Relaxed structures from a DFT study of SiH2Cl2 adsorbed on bare Re(0001)

They can include metastable forms and reference structures, such as a clean host or a free molecule. Learned potentials proposed many of the starting structures, and made any amorphous part.

A slab (Cl2H2Re64Si), relaxed in r2SCAN+rVV10 with the first 32 atoms held:
69
Lattice="11.0061 0 0 -5.503 9.5315 0 0 0 28" pbc="T T F"
Re 0 1.589 5
Re 2.752 1.589 5
Re 5.503 1.589 5
Re 8.255 1.589 5
Re -1.376 3.971 5
Re 1.376 3.971 5
Re 4.127 3.971 5
Re 6.879 3.971 5
Re -2.752 6.354 5
Re 0 6.354 5
Re 2.752 6.354 5
Re 5.503 6.354 5
Re -4.127 8.737 5
Re -1.376 8.737 5
Re 1.376 8.737 5
Re 4.127 8.737 5
Re 1.376 0.794 7.226
Re 4.127 0.794 7.226
Re 6.879 0.794 7.226
Re 9.63 0.794 7.226
Re 0 3.177 7.226
Re 2.752 3.177 7.226
Re 5.503 3.177 7.226
Re 8.255 3.177 7.226
Re -1.376 5.56 7.226
Re 1.376 5.56 7.226
Re 4.127 5.56 7.226
Re 6.879 5.56 7.226
Re -2.752 7.943 7.226
Re 0 7.943 7.226
Re 2.752 7.943 7.226
Re 5.503 7.943 7.226
Re -0.004 1.594 9.495
Re 2.753 1.587 9.5
Re 5.511 1.588 9.512
Re 8.253 1.583 9.516
Re -1.379 3.97 9.504
Re 1.372 3.974 9.52
Re 4.13 3.971 9.501
Re 6.878 3.972 9.52
Re -2.75 6.355 9.51
Re 0.001 6.354 9.52
Re 2.752 6.357 9.512
Re -1.375 8.733 9.512
Re 1.379 8.739 9.508
Re 4.129 8.737 9.527
Re 5.504 6.347 9.561
Re -4.132 8.733 9.605
Re 4.142 0.797 11.57
Re 6.894 0.79 11.617
Re 9.631 0.788 11.588
Re 5.506 3.147 11.599
Re -0.013 3.2 11.591
Re 2.767 3.189 11.578
Re 8.253 3.17 11.597
Re -1.37 5.545 11.589
Re 4.085 5.515 11.622
Re 6.915 5.528 11.625
Re 1.385 5.559 11.599
Re 0.01 7.931 11.595
Re 2.727 7.954 11.596
Re 1.383 0.882 11.661
Re -2.694 7.922 11.694
Re 5.442 7.942 11.755
H 1.615 1.04 13.435
H -2.62 8.021 13.499
Si -4.089 8.876 13.498
Cl 5.399 6.159 13.581
Cl -4.343 8.795 15.524

A slab (Cl2H2Re64Si), relaxed in rev-vdW-DF2 with the first 32 atoms held:
69
Lattice="11.06 0 0 -5.53 9.5782 0 0 0 28.1372" pbc="T T F"
Re 0 1.597 5.024
Re 2.765 1.597 5.024
Re 5.53 1.597 5.024
Re 8.295 1.597 5.024
Re -1.383 3.99 5.024
Re 1.383 3.99 5.024
Re 4.147 3.99 5.024
Re 6.913 3.99 5.024
Re -2.766 6.385 5.024
Re 0 6.385 5.024
Re 2.766 6.385 5.024
Re 5.53 6.385 5.024
Re -4.147 8.78 5.024
Re -1.383 8.78 5.024
Re 1.383 8.78 5.024
Re 4.147 8.78 5.024
Re 1.383 0.798 7.261
Re 4.147 0.798 7.261
Re 6.913 0.798 7.261
Re 9.677 0.798 7.261
Re 0 3.193 7.261
Re 2.765 3.193 7.261
Re 5.53 3.193 7.261
Re 8.295 3.193 7.261
Re -1.383 5.587 7.261
Re 1.383 5.587 7.261
Re 4.147 5.587 7.261
Re 6.913 5.587 7.261
Re -2.766 7.982 7.261
Re 0 7.982 7.261
Re 2.765 7.982 7.261
Re 5.53 7.982 7.261
Re 0 1.596 9.554
Re 2.767 1.592 9.558
Re 5.531 1.598 9.553
Re 8.297 1.6 9.565
Re -1.385 3.987 9.565
Re 1.38 3.992 9.556
Re 4.152 3.995 9.566
Re 6.913 3.99 9.567
Re -2.767 6.383 9.553
Re -0.002 6.388 9.557
Re 2.763 6.386 9.613
Re 5.529 6.38 9.565
Re -4.144 8.781 9.558
Re -1.387 8.783 9.556
Re 1.379 8.781 9.557
Re 4.145 8.781 9.556
Re 2.772 3.17 11.635
Re -0.018 7.992 11.644
Re 5.554 7.987 11.635
Re 1.387 0.796 11.67
Re 4.152 0.793 11.663
Re 6.908 0.811 11.651
Re 9.69 0.814 11.656
Re -0.008 3.174 11.656
Re 5.539 3.178 11.656
Re 8.3 3.189 11.662
Re 1.342 5.539 11.733
Re -1.395 5.585 11.651
Re 4.183 5.566 11.708
Re 6.929 5.587 11.656
Re -2.758 7.98 11.663
Re 2.786 8.041 11.734
H 1.331 5.19 13.484
H 3.083 8.223 13.485
Si 2.24 6.689 13.693
Cl 4.035 5.651 14.361
Cl 1.281 7.241 15.439

A slab (Cl2H2Re64Si), relaxed in vdW-DF2 with the first 32 atoms held:
69
Lattice="11.3362 0 0 -5.6681 9.8175 0 0 0 28.84" pbc="T T F"
Re 0 1.637 5.15
Re 2.835 1.637 5.15
Re 5.668 1.637 5.15
Re 8.503 1.637 5.15
Re -1.417 4.09 5.15
Re 1.417 4.09 5.15
Re 4.251 4.09 5.15
Re 7.085 4.09 5.15
Re -2.835 6.545 5.15
Re 0 6.545 5.15
Re 2.835 6.545 5.15
Re 5.668 6.545 5.15
Re -4.251 8.999 5.15
Re -1.417 8.999 5.15
Re 1.417 8.999 5.15
Re 4.251 8.999 5.15
Re 1.417 0.818 7.443
Re 4.251 0.818 7.443
Re 7.085 0.818 7.443
Re 9.919 0.818 7.443
Re 0 3.272 7.443
Re 2.835 3.272 7.443
Re 5.668 3.272 7.443
Re 8.503 3.272 7.443
Re -1.417 5.727 7.443
Re 1.417 5.727 7.443
Re 4.251 5.727 7.443
Re 7.085 5.727 7.443
Re -2.835 8.181 7.443
Re 0 8.181 7.443
Re 2.835 8.181 7.443
Re 5.668 8.181 7.443
Re 0 1.636 9.794
Re 2.836 1.633 9.801
Re 5.669 1.638 9.796
Re 8.504 1.641 9.808
Re -1.42 4.086 9.808
Re 1.414 4.097 9.802
Re 4.256 4.093 9.807
Re 7.087 4.09 9.81
Re -2.836 6.542 9.796
Re 0.003 6.544 9.806
Re 5.669 6.539 9.806
Re -4.248 8.999 9.801
Re -1.422 9.002 9.795
Re 1.419 8.998 9.806
Re 4.244 8.998 9.802
Re 2.829 6.548 9.867
Re 7.081 0.832 11.94
Re 9.933 0.834 11.944
Re 2.842 3.247 11.927
Re -0.008 3.253 11.944
Re 5.678 3.258 11.947
Re -1.431 5.724 11.94
Re 7.102 5.726 11.947
Re -0.03 8.198 11.929
Re 5.694 8.187 11.927
Re 1.42 0.816 11.96
Re 4.255 0.815 11.953
Re 8.508 3.269 11.955
Re 1.379 5.678 12.042
Re 4.298 5.699 11.981
Re -2.829 8.178 11.953
Re 2.857 8.238 12.043
H 1.363 5.419 13.839
H 3.073 8.38 13.84
Si 2.26 6.877 14.064
Cl 3.999 5.871 14.905
Cl 1.14 7.521 15.719

A slab (Cl2H2Re64Si), relaxed in rev-vdW-DF2 with the first 32 atoms held:
69
Lattice="11.06 0 0 -5.53 9.5782 0 0 0 28.1372" pbc="T T F"
Re 0 1.597 5.024
Re 2.765 1.597 5.024
Re 5.53 1.597 5.024
Re 8.295 1.597 5.024
Re -1.383 3.99 5.024
Re 1.383 3.99 5.024
Re 4.147 3.99 5.024
Re 6.913 3.99 5.024
Re -2.766 6.385 5.024
Re 0 6.385 5.024
Re 2.766 6.385 5.024
Re 5.53 6.385 5.024
Re -4.147 8.78 5.024
Re -1.383 8.78 5.024
Re 1.383 8.78 5.024
Re 4.147 8.78 5.024
Re 1.383 0.798 7.261
Re 4.147 0.798 7.261
Re 6.913 0.798 7.261
Re 9.677 0.798 7.261
Re 0 3.193 7.261
Re 2.765 3.193 7.261
Re 5.53 3.193 7.261
Re 8.295 3.193 7.261
Re -1.383 5.587 7.261
Re 1.383 5.587 7.261
Re 4.147 5.587 7.261
Re 6.913 5.587 7.261
Re -2.766 7.982 7.261
Re 0 7.982 7.261
Re 2.765 7.982 7.261
Re 5.53 7.982 7.261
Re -0.003 1.601 9.539
Re 2.767 1.595 9.542
Re -1.384 3.99 9.55
Re 4.15 3.991 9.543
Re 5.538 1.596 9.556
Re 8.294 1.591 9.559
Re 1.38 3.993 9.563
Re 6.913 3.99 9.563
Re -2.763 6.386 9.554
Re 0.003 6.385 9.563
Re 2.767 6.388 9.555
Re 5.532 6.378 9.602
Re -4.152 8.776 9.642
Re -1.381 8.775 9.555
Re 1.386 8.782 9.552
Re 4.15 8.78 9.57
Re 4.166 0.802 11.628
Re 9.676 0.795 11.645
Re -0.011 3.216 11.648
Re 2.781 3.204 11.635
Re -1.373 5.571 11.646
Re 6.928 0.793 11.672
Re 1.393 0.885 11.709
Re 5.533 3.162 11.655
Re 8.295 3.185 11.653
Re 4.105 5.541 11.675
Re 1.393 5.587 11.655
Re 6.954 5.553 11.678
Re -2.706 7.962 11.74
Re 0.012 7.971 11.65
Re 2.743 7.994 11.652
Re 5.468 7.982 11.799
H 1.647 1.031 13.498
Cl 5.428 6.189 13.635
H -2.641 8.081 13.565
Si -4.123 8.915 13.563
Cl -4.413 8.827 15.602

A slab (Cl2H2Re64Si), relaxed in vdW-DF2 with the first 32 atoms held:
69
Lattice="11.3362 0 0 -5.6681 9.8175 0 0 0 28.84" pbc="T T F"
Re 0 1.637 5.15
Re 2.835 1.637 5.15
Re 5.668 1.637 5.15
Re 8.503 1.637 5.15
Re -1.417 4.09 5.15
Re 1.417 4.09 5.15
Re 4.251 4.09 5.15
Re 7.085 4.09 5.15
Re -2.835 6.545 5.15
Re 0 6.545 5.15
Re 2.835 6.545 5.15
Re 5.668 6.545 5.15
Re -4.251 8.999 5.15
Re -1.417 8.999 5.15
Re 1.417 8.999 5.15
Re 4.251 8.999 5.15
Re 1.417 0.818 7.443
Re 4.251 0.818 7.443
Re 7.085 0.818 7.443
Re 9.919 0.818 7.443
Re 0 3.272 7.443
Re 2.835 3.272 7.443
Re 5.668 3.272 7.443
Re 8.503 3.272 7.443
Re -1.417 5.727 7.443
Re 1.417 5.727 7.443
Re 4.251 5.727 7.443
Re 7.085 5.727 7.443
Re -2.835 8.181 7.443
Re 0 8.181 7.443
Re 2.835 8.181 7.443
Re 5.668 8.181 7.443
Re 0 1.64 9.782
Re 2.832 1.632 9.783
Re 5.677 1.636 9.796
Re 8.501 1.631 9.801
Re -1.419 4.089 9.792
Re 1.413 4.094 9.805
Re 4.252 4.092 9.784
Re 7.088 4.091 9.805
Re -2.834 6.547 9.803
Re 0.003 6.544 9.805
Re 2.838 6.546 9.799
Re 5.67 6.537 9.849
Re -1.42 8.992 9.799
Re 1.421 9.001 9.792
Re 4.257 9.002 9.816
Re -4.259 8.995 9.901
Re 4.277 0.825 11.914
Re 9.913 0.822 11.933
Re 5.671 3.239 11.941
Re -0.012 3.296 11.938
Re 2.848 3.284 11.921
Re 8.505 3.264 11.944
Re -1.407 5.712 11.936
Re 1.429 5.727 11.945
Re 0.01 8.168 11.94
Re 2.811 8.197 11.943
Re 7.103 0.809 11.963
Re 1.434 0.907 12.002
Re 4.211 5.677 11.966
Re 7.13 5.687 11.963
Re -2.775 8.168 12.039
Re 5.591 8.185 12.115
H 1.681 0.94 13.847
H -2.811 8.37 13.922
Si -4.276 9.127 13.915
Cl 5.518 6.265 14.076
Cl -4.613 9.062 15.98
